With PET-OMat-S (machine-learned potential), we obtain for Sc4NiIr3 [I4/mmm] an energy of formation of -0.90 eV per atom.
Calculations on AgCuIn2 [Amm2] with r2SCAN meta-GGA yield an energy of formation of 0.03 eV per atom.
Calculations on Ti$_4$N$_5$ [I4/m] with HSE06 hybrid DFT yield an energy of formation of -1.63 eV per atom.
Calculations on Ba2AuCu [Amm2] with r2SCAN meta-GGA yield an energy of formation of -0.39 eV per atom.
Calculations on CuAu-ordered copper aluminum selenide with r²SCAN+D3(BJ) yield an energy of formation of -0.63 eV per atom.
Calculations on L10 MgIn with AM05 yield an energy of formation of -0.12 eV per atom.
With DFT-LDA, we obtain for PdLiH [P4/mmm] an energy of formation of -0.50 eV per atom.
With DFT-LDA, we obtain for ordered Cd$_{0.6}$Zn$_{0.4}$Te [I$\bar{4}$m2] (remark: doubtful: it includes the strain energy of another functional's geometry) an energy of formation of -0.33 eV per atom.